{"compound": "SiGe", "space_group": "Pmma", "system": "(100) surface, 7.8 Å film, hydrogen-capped", "method": "DFT (LDA)", "electron affinity [eV]": 3.63}
{"compound": "Na4AgI5", "space_group": "R-3m", "system": "(11-20) surface, 8.9 Å film", "method": "DFT-r2SCAN", "electron affinity [eV]": 2.31}
{"compound": "BiSbTe₃", "system": "nanosheet", "method": "DFT-PBEsol", "electron affinity [eV]": 4.38}
{"compound": "Ga₂Ge₂O₇", "space_group": "C2/m", "system": "(0 1 0) surface plane, t_film = 4.3 Å", "method": "DFT-HSE06", "electron affinity [eV]": 3.89}
{"compound": "GaAl4As4Sb", "space_group": "I-4m2", "system": "(100) surface, 4.1 Å film", "method": "DFT-r2SCAN", "electron affinity [eV]": 3.59}
{"compound": "Re₂SSeTe₂", "space_group": "P1̄", "system": "nanosheet, number of layers: 2", "method": "DFT-r2SCAN", "electron affinity [eV]": 4.08}
{"compound": "Na₆AsBi", "space_group": "P6̄m2", "system": "(112̄0) surface plane, t_film = 7.9 Å", "method": "DFT-HSE06", "electron affinity [eV]": 3.43}
{"compound": "Cs₂SnHgBr₆", "space_group": "R3̄", "system": "(112̄0) surface plane, t_film = 12.0 Å", "method": "DFT (LDA)", "electron affinity [eV]": 4.88}
{"compound": "CaHOAt", "space_group": "C2/m", "system": "(010) surface, 10.4 Å film", "method": "DFT-HSE06", "electron affinity [eV]": 2.04}
{"compound": "BaRh₂F₁₂", "space_group": "P1̄", "system": "nanosheet, number of layers: 2", "method": "DFT-r2SCAN", "electron affinity [eV]": 8.57}
{"compound": "GeSi₃", "space_group": "Pmmn", "system": "(0 0 1) surface plane, H-terminated 5.5 Å slab", "method": "HSE12", "electron affinity [eV]": 2.85}
{"compound": "Na₂Li₂CaBi₂", "space_group": "R3̄m", "system": "(112̄0) surface plane, t_film = 12.3 Å", "method": "HSE12", "electron affinity [eV]": 2.96}
{"compound": "Ba₂Se₃", "space_group": "P1̄", "system": "(0 1 0) surface plane, t_film = 19.6 Å", "method": "DFT-r2SCAN", "electron affinity [eV]": 1.83}
{"compound": "Zn5S4Te", "space_group": "I-4", "system": "(100) surface, 13.0 Å film", "method": "DFT-r2SCAN", "electron affinity [eV]": 3.84}
{"compound": "GaAlSb₂", "space_group": "Pmn2₁", "system": "(1 0 0) surface plane, t_film = 17.3 Å", "method": "MS1", "electron affinity [eV]": 3.85}
{"compound": "InSbS", "space_group": "C2/m", "system": "nanosheet, number of layers: 2", "method": "mTASK", "electron affinity [eV]": 2.75}
{"compound": "Sr2Sb2Te", "space_group": "I4/mmm", "system": "(101) surface, 4.2 Å film", "method": "MS0", "electron affinity [eV]": 2.85}
{"compound": "TlCO₂H", "system": "film, in (001) orientation,, ~9 Å thick, outermost O replaced by Se", "method": "DFT-HSE06", "electron affinity [eV]": 3.34}
{"compound": "Cd₂SSe", "space_group": "Pmmn", "system": "(1 0 0) surface plane, t_film = 3.9 Å", "method": "DFT-PBEsol", "electron affinity [eV]": 4.32}
{"compound": "SnBiSbTe4", "system": "sheet", "method": "DFT-r2SCAN", "electron affinity [eV]": 4.24}
{"compound": "CrPS₃Te", "system": "Zn substituting for Cr (Zn_{Cr}) in a sheet, 1-in-6 replacement", "method": "DFT-r2SCAN", "electron affinity [eV]": 5.73}
{"compound": "SrPb₂F₆", "space_group": "Immm", "system": "(0 0 1) surface plane, t_film = 18.6 Å", "method": "sX-LDA", "electron affinity [eV]": 2.06}
{"compound": "CsPbBiCl₆", "space_group": "P312", "system": "(112̄0) surface plane, t_film = 3.7 Å", "method": "DFT-r2SCAN", "electron affinity [eV]": 3.50}
{"compound": "Rb₅Cl₄I", "space_group": "I4/mmm", "system": "(1 1 0) surface plane, t_film = 10.1 Å", "method": "SG4", "electron affinity [eV]": 1.20}